HSE06 + Boltzmann transport with a constant mean free path run on Bi2Nb3S6 (space group P63/mcm), r2SCAN structure (remark: the same calculation in r2SCAN missed its lab check) finished: apparent carrier concentration from the magnitude of the mean Hall coefficient at 295 K = 0.452 ×10²² cm⁻³, Hall mobility at 295 K normalized to a 1 nm mean free path = 4.08 cm² V⁻¹ s⁻¹
LAK + Boltzmann transport with a constant mean free path run on Zr5RuSb3 (space group P6_3/mcm), r2SCAN structure (remark: the same calculation in r2SCAN missed its lab check; the mean Hall coefficient's sign depends on the scattering that is assumed) finished: apparent carrier concentration from the magnitude of the mean Hall coefficient at 295 K = 4.48 ×10²² cm⁻³, Hall mobility at 295 K normalized to a 1 nm mean free path = 0.681 cm² V⁻¹ s⁻¹
PBEsol + Boltzmann transport with a constant mean free path run on D024 ZrPd3, r2SCAN structure (remark: the same calculation in r2SCAN missed its lab check) finished: apparent carrier concentration from the magnitude of the mean Hall coefficient at 295 K = 1.25 ×10²² cm⁻³, Hall mobility at 295 K normalized to a 1 nm mean free path = 1.41 cm² V⁻¹ s⁻¹
PBEsol + Boltzmann transport with a constant mean free path run on SrPtSi (space group P2_13), r2SCAN structure (remark: the same calculation in r2SCAN missed its lab check) finished: apparent carrier concentration from the magnitude of the mean Hall coefficient at 295 K = 0.568 ×10²² cm⁻³, Hall mobility at 295 K normalized to a 1 nm mean free path = 2.72 cm² V⁻¹ s⁻¹
LAK + Boltzmann transport with a constant mean free path run on YNiIn (space group P-62m), r2SCAN structure (remark: the same calculation in r2SCAN missed its lab check; so anisotropic that a polycrystal's value can lie far from the mean) finished: apparent carrier concentration from the magnitude of the mean Hall coefficient at 295 K = 2.71 ×10²² cm⁻³, Hall mobility at 295 K normalized to a 1 nm mean free path = 1.67 cm² V⁻¹ s⁻¹
PBEsol + Boltzmann transport with a constant mean free path run on antiperovskite Sc3InN (space group Pm-3m), r2SCAN structure (remark: the same calculation in r2SCAN missed its lab check) finished: apparent carrier concentration from the magnitude of the mean Hall coefficient at 295 K = 1.62 ×10²² cm⁻³, Hall mobility at 295 K normalized to a 1 nm mean free path = 1.91 cm² V⁻¹ s⁻¹
r2SCAN + Boltzmann transport with a constant mean free path run on LiCaGe2 (space group Pnma), r2SCAN structure, axes b < a < c (remark: this method missed its lab check; so anisotropic that a polycrystal's value can lie far from the mean) finished: apparent carrier concentration from the magnitude of the mean Hall coefficient at 295 K = 0.845 ×10²² cm⁻³, Hall mobility at 295 K normalized to a 1 nm mean free path = 2.54 cm² V⁻¹ s⁻¹
r2SCAN + SOC + Boltzmann transport with a constant mean free path run on CaAu2 (space group Imma), r2SCAN structure, axes a < b < c (remark: the same calculation in r2SCAN missed its lab check) finished: apparent carrier concentration from the magnitude of the mean Hall coefficient at 295 K = 1.67 ×10²² cm⁻³, Hall mobility at 295 K normalized to a 1 nm mean free path = 2.32 cm² V⁻¹ s⁻¹
PBEsol + Boltzmann transport with a constant mean free path run on CsCl-type LuPd, r2SCAN structure (remark: the same calculation in r2SCAN missed its lab check) finished: apparent carrier concentration from the magnitude of the mean Hall coefficient at 295 K = 7.89 ×10²² cm⁻³, Hall mobility at 295 K normalized to a 1 nm mean free path = 0.939 cm² V⁻¹ s⁻¹
r2SCAN + SOC + Boltzmann transport with a constant mean free path run on Nb5Pd4As4 (space group I4/m), r2SCAN structure (remark: the same calculation in r2SCAN missed its lab check) finished: apparent carrier concentration from the magnitude of the mean Hall coefficient at 295 K = 1.65 ×10²² cm⁻³, Hall mobility at 295 K normalized to a 1 nm mean free path = 1.45 cm² V⁻¹ s⁻¹
r2SCAN + SOC + Boltzmann transport with a constant mean free path run on Mg3Hg (space group P6_3/mmc), r2SCAN structure (remark: the same calculation in r2SCAN missed its lab check) finished: apparent carrier concentration from the magnitude of the mean Hall coefficient at 295 K = 0.950 ×10²² cm⁻³, Hall mobility at 295 K normalized to a 1 nm mean free path = 3.10 cm² V⁻¹ s⁻¹
HSE06 + Boltzmann transport with a constant mean free path run on Ni3AuSi6 (space group R-3m), r2SCAN structure (remark: the same calculation in r2SCAN missed its lab check; so anisotropic that a polycrystal's value can lie far from the mean) finished: apparent carrier concentration from the magnitude of the mean Hall coefficient at 295 K = 3.17 ×10²² cm⁻³, Hall mobility at 295 K normalized to a 1 nm mean free path = 1.12 cm² V⁻¹ s⁻¹
r2SCAN + SOC + Boltzmann transport with a constant mean free path run on SrOs2P2 (space group I4/mmm), r2SCAN structure (remark: the same calculation in r2SCAN missed its lab check) finished: apparent carrier concentration from the magnitude of the mean Hall coefficient at 295 K = 4.32 ×10²² cm⁻³, Hall mobility at 295 K normalized to a 1 nm mean free path = 0.745 cm² V⁻¹ s⁻¹
HSE06 + Boltzmann transport with a constant mean free path run on Zr5Pb3Te (space group P6_3/mcm), r2SCAN structure (remark: the same calculation in r2SCAN missed its lab check) finished: apparent carrier concentration from the magnitude of the mean Hall coefficient at 295 K = 1.14 ×10²² cm⁻³, Hall mobility at 295 K normalized to a 1 nm mean free path = 1.18 cm² V⁻¹ s⁻¹
r2SCAN + Boltzmann transport with a constant mean free path run on BaIrIn2 (space group Cmcm), r2SCAN structure, axes a < c < b (remark: this method missed its lab check; so anisotropic that a polycrystal's value can lie far from the mean) finished: apparent carrier concentration from the magnitude of the mean Hall coefficient at 295 K = 3.53 ×10²² cm⁻³, Hall mobility at 295 K normalized to a 1 nm mean free path = 0.841 cm² V⁻¹ s⁻¹
PBEsol + Boltzmann transport with a constant mean free path run on Ca2N (space group R-3m), r2SCAN structure (remark: the same calculation in r2SCAN missed its lab check; without dispersion, so weakly bound layers or chains may lie too far apart; so anisotropic that a polycrystal's value can lie far from the mean) finished: apparent carrier concentration from the magnitude of the mean Hall coefficient at 295 K = 2.02 ×10²² cm⁻³, Hall mobility at 295 K normalized to a 1 nm mean free path = 0.955 cm² V⁻¹ s⁻¹
LAK + Boltzmann transport with a constant mean free path run on half-Heusler MgCuSb, r2SCAN structure (remark: the same calculation in r2SCAN missed its lab check) finished: apparent carrier concentration from the magnitude of the mean Hall coefficient at 295 K = 2.04 ×10²² cm⁻³, Hall mobility at 295 K normalized to a 1 nm mean free path = 0.602 cm² V⁻¹ s⁻¹
LAK + Boltzmann transport with a constant mean free path run on Pd5TlSe (space group P4/mmm), r2SCAN structure (remark: the same calculation in r2SCAN missed its lab check) finished: apparent carrier concentration from the magnitude of the mean Hall coefficient at 295 K = 1.29 ×10²² cm⁻³, Hall mobility at 295 K normalized to a 1 nm mean free path = 2.31 cm² V⁻¹ s⁻¹
HSE06 + Boltzmann transport with a constant mean free path run on CaCu4Al8 (space group I4/mmm), r2SCAN structure (remark: the same calculation in r2SCAN missed its lab check) finished: apparent carrier concentration from the magnitude of the mean Hall coefficient at 295 K = 1.97 ×10²² cm⁻³, Hall mobility at 295 K normalized to a 1 nm mean free path = 1.71 cm² V⁻¹ s⁻¹
r2SCAN + Boltzmann transport with a constant mean free path run on α-ZrSi (space group Pnma), r2SCAN structure, axes b < c < a (remark: this method missed its lab check; the bands' parts of the mean Hall coefficient nearly cancel, so unequal scattering could change even its sign) finished: apparent carrier concentration from the magnitude of the mean Hall coefficient at 295 K = 0.691 ×10²² cm⁻³, Hall mobility at 295 K normalized to a 1 nm mean free path = 2.92 cm² V⁻¹ s⁻¹
r2SCAN + SOC + Boltzmann transport with a constant mean free path run on Ag2BiO3 (space group Pnna), r2SCAN structure, axes a < b < c (remark: the same calculation in r2SCAN missed its lab check; its Fermi surface is small, so slight doping could change this greatly; so anisotropic that a polycrystal's value can lie far from the mean) finished: apparent carrier concentration from the magnitude of the mean Hall coefficient at 295 K = 0.0414 ×10²² cm⁻³, Hall mobility at 295 K normalized to a 1 nm mean free path = 7.43 cm² V⁻¹ s⁻¹
LAK + Boltzmann transport with a constant mean free path run on BaPdSb2 (space group Cmcm), r2SCAN structure, axes a < c < b (remark: the same calculation in r2SCAN missed its lab check; without dispersion, so weakly bound layers or chains may lie too far apart; so anisotropic that a polycrystal's value can lie far from the mean) finished: apparent carrier concentration from the magnitude of the mean Hall coefficient at 295 K = 0.895 ×10²² cm⁻³, Hall mobility at 295 K normalized to a 1 nm mean free path = 2.42 cm² V⁻¹ s⁻¹
r2SCAN + SOC + Boltzmann transport with a constant mean free path run on LiCu2Sn (space group P6_3/mmc), r2SCAN structure (remark: the same calculation in r2SCAN missed its lab check) finished: apparent carrier concentration from the magnitude of the mean Hall coefficient at 295 K = 2.51 ×10²² cm⁻³, Hall mobility at 295 K normalized to a 1 nm mean free path = 1.84 cm² V⁻¹ s⁻¹
HSE06 + Boltzmann transport with a constant mean free path run on LiPt2 (space group Fd-3m), r2SCAN structure (remark: the same calculation in r2SCAN missed its lab check) finished: apparent carrier concentration from the magnitude of the mean Hall coefficient at 295 K = 3.51 ×10²² cm⁻³, Hall mobility at 295 K normalized to a 1 nm mean free path = 1.41 cm² V⁻¹ s⁻¹